Computed values

ZnSiO3 (space group Pnma, orthorhombic), (100) face, 9.8 Å thin film
functional: HLE17
E_vac − E_VBM: 7.89 eV

ScYN2 (space group I41/amd, tetragonal), (110) face, 13.3 Å thin film
functional: DFT-LDA
E_vac − E_VBM: 3.45 eV

Hf2SnS4Se2 (space group Cm), sheet, 1 layer
functional: rev-vdW-DF2
remark: doubtful
E_vac − E_VBM: 6.26 eV

Al2Se3 (space group P3m1, trigonal), sheet, layer number N = 1
functional: sX-LDA
remark: doubtful
E_vac − E_VBM: 7.18 eV